First-principles data

Co₂RuO₄ [Imma, no. 74] / r²SCAN+U / theoretical minimum direct energy gap 0.28 eV
AgZn₂InS₄ [P3̄m1, no. 164] / r²SCANh / theoretical minimum direct energy gap 1.19 eV / volumetric mass density 4.84 g/cm3 / energy above the convex hull of competing phases 35 meV/atom
FeZrF₇ [P1̄, no. 2] / r²SCAN+U+rVV10 / theoretical minimum direct energy gap 3.97 eV
Li₅Fe₃Co₂RuAs₆ [Pmm2, no. 25] / r²SCAN / mean atomic volume 16 Å^3/atom
Ta2MoO6 [P-31m] / r²SCAN+U / net magnetization 0.0 μB per atom
AuHf₂O₅ [P2₁/c, no. 14] / r²SCAN+U / net magnetization 0.0 μB per atom
CuCoGeO4 [Imma] / r²SCAN+U+rVV10 / largest local moment 2.58 μB / saturation magnetisation μ_0M_s 0.00 T / magnetic energy difference ΔE = E_other − EFM (lowest-energy other order) -3 meV per magnetic atom
Zr₄V₃CrAs₄ [Pmmm, no. 47], (112) surface / r²SCAN / surface energy 1.5 J/m^2